Computed values

Formula	Space group	Method	Remark	Result
KBaHfWO5N	Imm2	TASK	-	calculated E_gap 2.58 eV
SrC2	C2/m	hybrid DFT (HSE06)	-	calculated E_gap 3.72 eV
Pb2La2O7	Fd-3m, no. 227	DFT (r2SCAN)	-	magnetization M 0.00 Bohr magnetons per atom
(013)-oriented Rb3BAs2 surface	Immm, no. 71	r2SCAN+rVV10	may be polar	surface energy per unit area 0.34 J/m2
AlSF	P-6m2	DFT (r2SCAN)	-	magnetization M 0.00 Bohr magnetons per atom
Ta3SbSe6	P6322, no. 182	DFT (r2SCAN)	-	magnetization M 0.00 Bohr magnetons per atom
Hf3Si4AsTe	Pmmn, no. 59	DFT (r2SCAN)	-	E_f -0.60 eV per atom
ThCN	C2/m, no. 12	DFT (r2SCAN)	-	modulus of elasticity in shear 36.8 GPa; Young's modulus of elasticity 99 GPa